First-principles data

formula	space group	method	bulk modulus [GPa]
CdZn₃S₂Se₂	R3m, no. 160	HSE06 hybrid DFT	63
CdZn₆O₇	R3m, no. 160	PET-OMAD-S (machine-learned potential)	135